Computed values

Crystal & System & Theory & Remark & Electron work function (EWF) with adsorbate [eV] \\
\hline
Ru(0001), with a quarter layer of O in hcp hollows (2×2) & adsorbed product of the step H2 → H* + H* (H2 dissociates at a bond to H), coverage 0.99 per nm² & r2SCAN on r2SCAN+rVV10 geometries & the product may have lower forms & 5.26 \\